Computed values

Crystal & Space group & Case & Theory & Result \\
\hline
Y5ScSe3S3 & No. 8 & - & DFT (r2SCAN) & density of states within about 0.4 eV of the Fermi energy 0.248 states/eV per atom; highest Γ-point phonon frequency of the simulation cell 329.2 1/cm; alloy formation enthalpy from the R3m parent compounds Sc2SeS and Y2SeS 18.39 meV atom⁻¹ \\
HgAl4As4Se & R3m & - & LAK & computed E_g (direct) 1.859 eV \\
ZnY3N & No. 47 & lattice parameters set to MgY3N values & r2SCAN+SOC & computed E_gap 0.00 eV \\
C2BiO3 & No. 12 & - & MACE-MPA-0+D3(BJ) (machine-learned potential) & formation energy -0.98 eV per atom \\